DFT results

Within r²SCAN+rVV10, a free-standing (010) slab of monoclinic (P21/c) HfO$_{2}$ with 6 cation layers (1 HF(ads) per side per cell, cell area 26 Å²) (remark: not checked against measurements; sensitive to the arrangement of H; the k-mesh can miss a band edge) is found to have a mean electron affinity χ of the two faces, referenced to the bulk conduction band minimum of 3.32 eV.